ZnZrNb2O8 [P2]
functional: r2SCAN
shear modulus: 55 GPa
Young's modulus: 149 GPa

Zr$_3$CBi [#63]
functional: r2SCAN
shear modulus: 65 GPa
Young's modulus: 166 GPa

Mn3Ga2O8 [C2/m]
functional: r2SCAN+U
shear modulus: 65 GPa
Young's modulus: 165 GPa

Pr$_2$BiN [#129]
functional: r2SCAN+rVV10
shear modulus: 25 GPa
Young's modulus: 67 GPa

Pt$_5$Ge$_2$ [#15]
functional: r2SCAN
shear modulus: 55 GPa
Young's modulus: 150 GPa